Calculated properties

According to r2SCAN+U, monoclinic Na2NiF5 in C2/c has an electron effective mass along [010] of 28 m0 and an electron effective mass along a of 39 m0.
According to r2SCAN+rVV10, triclinic C11H12N2O9 in P-1 has a me* at 8° from [110] of 6.5 m0 and a me* at 26° from the (100) plane normal of 23 m0.
According to r2SCAN+rVV10, tetragonal SnGe2As4 in P-42m has an effective mass of electrons in the (001) plane of 0.21 m0 and a me* along c of 0.30 m0.
At the DFT (r2SCAN) level, orthorhombic KSr2OsO5 in Immm shows an electron effective mass along a of 0.69 m0, a me* along c of 12 m0 and an electron effective mass along [010] of 32 m0.
According to r2SCAN+rVV10, orthorhombic RbLiAg2Br4 in I222 has an electron effective mass along a of 0.33 m0, an electron effective mass along [010] of 0.41 m0 and a me* along c of 0.69 m0.
According to DFT (r2SCAN), trigonal RbSrGaF6 in P312 has an effective mass of electrons in the (001) plane of 0.61 m0 and a me* along c of 0.57 m0.
According to DFT (r2SCAN), trigonal AgSb(PO4)2 in P-3 has an effective mass of electrons in the (001) plane of 0.57 m0 and a me* along c of 0.54 m0.
According to r2SCAN+rVV10, monoclinic NaTl3In2Cl6 in C2/m has a me* at 17° from [10−1] of 0.31 m0, an electron effective mass along [010] of 0.46 m0 and a me* at 14° from [101] of 0.72 m0.